DFT results

PdAu₃Ag₅Sn₃ [P3m1], Pt dopant on a Pd site (Pt_Pd), 1 out of 4
functional: MS0
DOS near E_F (about ±0.4 eV): 0.333 states/eV per atom

HfZr₂NbN₄ [R-3m]
functional: HSE
DOS near E_F (about ±0.4 eV): 0.299 states/eV per atom

YScIrNi [F-43m], neutral Ni-on-Ir antisite, 32-atom cell
functional: HSE
DOS near E_F (about ±0.4 eV): 0.464 states/eV per atom

Y2BiO2 [I4/mmm]
functional: r²SCAN
DOS near E_F (about ±0.4 eV): 0.117 states/eV per atom

PdCu₅Zn₆ [C2/m], Li dopant on a Zn site (Li_Zn) (next to 6 Cu, 2 Pd and 4 Zn), 1 out of 18
functional: GGA-PBEsol
DOS near E_F (about ±0.4 eV): 0.297 states/eV per atom

Bi₂Sb₂SeTe₅ [Imm2]
functional: GGA-PBEsol
DOS near E_F (about ±0.4 eV): 0.594 states/eV per atom

MgHfNi2 [P4/mmm]
functional: GGA-PBEsol
DOS near E_F (about ±0.4 eV): 0.703 states/eV per atom

Ti2Pt3S5Se5 [P3m1]
functional: r2SCAN+D3(BJ)
DOS near E_F (about ±0.4 eV): 0.236 states/eV per atom

V₆MnCo [P4/mmm], neutral H at an interstitial site (Hᵢ), periodic cell with 32 atoms
functional: r²SCAN
DOS near E_F (about ±0.4 eV): 0.804 states/eV per atom

SnSi₃C₂Ge₂ [Pm], neutral missing Si atom (V_Si) (site 5 of 6), periodic cell with 32 atoms
functional: LDA
DOS near E_F (about ±0.4 eV): 0.201 states/eV per atom

Hf₂Ti₃Al₂C₃ [R3m], neutral missing Hf atom (V_Hf) (6-fold site), periodic cell with 40 atoms
functional: GGA-PBEsol
DOS near E_F (about ±0.4 eV): 0.427 states/eV per atom

Hf₄PtPd [P4/mmm], Zn dopant on a Pt site (Zn_Pt), 1 out of 4
functional: optB88-vdW
DOS near E_F (about ±0.4 eV): 0.646 states/eV per atom

Ca2Ni3GaGe4 [P-4m2], neutral Ni vacancy (5-fold site), 30-atom cell
functional: r2SCAN+rVV10
DOS near E_F (about ±0.4 eV): 0.421 states/eV per atom

Mn₂Pt₉Pd [P4/mmm]
functional: BEEF-vdW
DOS near E_F (about ±0.4 eV): 1.037 states/eV per atom
DOS spin polarization near E_F: 13.55 %
highest spin moment of any atom: 3.837 Bohr magnetons

cubic Sc₃In, Sn dopant on an In site (Sn_In), 1 out of 8
functional: GGA-PBEsol
DOS near E_F (about ±0.4 eV): 1.435 states/eV per atom

La₂PdCuGe₂ [P-6m2], Si dopant on a Ge site (Si_Ge) (next to 3 Pd), 5.56% Si doping
functional: r2SCAN+D3(BJ)
remark: doubtful
DOS near E_F (about ±0.4 eV): 0.555 states/eV per atom